* sellaite (MgF<sub>2</sub>), Al<sub>i</sub>: HSE06 (remark: this charge state isn't settled) nearest-neighbor Al-F distance (charge state +3) 1.73 Å, nearest-neighbor Al-F distance (charge state +1) 1.81 Å
* cubic CaF<sub>2</sub>, Al<sub>Ca</sub>: HSE06 nearest-neighbor Al-F distance (charge state +1) 1.74 Å, off-center displacement of Al (charge state +1) 0.07 Å